Simulation summary

Task: estimate the DFT-r2SCAN result for SrPb2Te3 in P-3m1, No. 164.
Answer: E_form -1.00 eV atom⁻¹